First-principles data

Compound & System & Theory & Remark & Result \\
\hline
a-InGaZnO$_{4}$ obtained at a quenching rate of 270 K ps⁻¹ & O atom (bonded to 1 In, 1 Ga and 1 Zn; to 2 In, 1 Ga and 1 Zn without the defect; 1.85 Å from the defect) at interstitial H (charge -1; as a hydroxyl; nearest metals Zn at 2.3 Å, In at 2.5 Å, In at 2.6 Å, In at 2.7 Å and In at 2.9 Å) & HSE06 on r2SCAN geometries & such values missed their lab check; a learned potential made the glass; metals trap two of the electrons, and in HSE06 such forms are almost never as stable as charge +1 & electric quadrupole coupling constant C_Q of the O-17 nucleus 4.54 MHz \\
H$_{2}$PO$_{4}$⁻-mediated Ge–O bond scission in the GeO$_{2}$ model cluster Ge(OH)$_{3}$-OGe(OH)$_{3}$ in water & explicit solvation by 3 further H2O, 1 mol dm⁻³ etchant, associative mechanism as an alternative to the lowest route found & PBE0-D3(BJ)/SMD//B3LYP-D4 & this method missed its lab check & largest free energy barrier at 25 °C measured from the reactants or any preceding minimum 47.2 kJ mol⁻¹ \\